First-principles data

1. Si4O5N2 on Si(001), Si dangling bond (backed by three Si, a model of the Pb1 centre) with N in place of the Si near the interface, 1.1 Å into the Si from interface 2: HISS (remark: one site in one model; one charge is only metastable; the same calculation in HSE06 missed its lab check) Fermi energy relative to the Si VBM at which charge states +1 and 0 are equally stable -1.28 eV
2. an O vacancy near the interface of SiO2 on Si(001) (model 2), 0.2 Å into the amorphous SiO2 from interface 1, at a site bonded to 2 Si: HSE06 hybrid DFT (remark: one site in one model; one charge is only metastable; not converged with the cell's size; this method missed its lab check) Fermi energy relative to the Si VBM at which charge states +2 and +1 are equally stable -0.23 eV, thermodynamic transition level (+2/+1), energy below the conduction band minimum of Si 1.35 eV, (+2/+1) charge transition level above the VBM of amorphous SiO₂ 3.54 eV, EC − Et (+2/+1, a-SiO₂) 3.94 eV, Fermi energy relative to the Si VBM at which charge states +2 and 0 are equally stable -1.12 eV, thermodynamic transition level (+2/0), energy below the conduction band minimum of Si 2.25 eV